Simulation summary

| compound | symmetry | functional | average band velocity magnitude at EF [10⁵ m/s] |
|---|---|---|---|
| NiRuW2 | Pmm2 | AM05 | 3.567 |